First-principles data

[HSE06] ilmenite-type CoTiO3, r2SCAN-D4 optimized structure (remark: on the structure from r²SCAN+D4, of the electrons alone, at long wavelengths): RI = 2.29, optical anisotropy Δn = 0.176
[HSE06+D3] eulytine (Bi4Si3O12) (remark: of the electrons alone, at long wavelengths): RI = 1.95, optical anisotropy Δn = 0.000; vs experimental value: refractive index = 2.05 (eulytine, at 589 nm)
[r2SCAN with spin-orbit coupling] wurtzite CdSe (space group P6_3mc, no. 186), structure relaxed with r2SCAN+rVV10 (remark: by independent particles and with the shift to HSE06's gap, at long wavelengths): RI = 2.46, optical anisotropy Δn = 0.0103; vs experimental value: refractive index = 2.42 (wavelengths above 8 um), size of the birefringence = 0.0195 (single crystal, at 2600 nm)
[PBEsol] B1 PbTe, structure relaxed with r2SCAN+rVV10 (remark: on the structure from r²SCAN+rVV10, of the electrons alone, at long wavelengths): RI = 5.41, optical anisotropy Δn = 0.000; vs experimental value: refractive index = 5.5 (infrared)